formula, space group, case, method, ΔE vs. the undeformed cell [meV/atom], axial stress under uniaxial loading (tensile positive) [GPa]
Fe2Sr2OS2Cl2, "I4/mmm, tetragonal", -2% uniaxial deformation along [001], MACE-MPA-0 (machine-learned potential), 1.729, -1.298